Simulation summary

ordered Ga₀.₇₅Al₀.₂₅P [I4̄2m], Pᵢ by r2SCAN with HSE06 band edges => 300 K emission peak width (FWHM) for capture of a CBM electron by the +1 charge state 0.45 eV
Li₂PdO₂ [Immm], Li_Pd by r2SCAN with HSE06 band edges (remark: further charges may be stable) => 300 K emission peak width (FWHM) for capture of a CBM electron by the 0 charge state 0.52 eV
Mg₂InPN₄ [Pmn2₁], Fe_Mg by r2SCAN with HSE06 band edges => luminescence band width at room temperature for capture of a hole by the defect with charge 0 0.49 eV
BeZnSi₂P₄ [I4̄], V_Zn by r2SCAN with HSE06 band edges (remark: further charges may be stable) => 300 K emission peak width (FWHM) for capture of a CBM electron by the +2 charge state 0.28 eV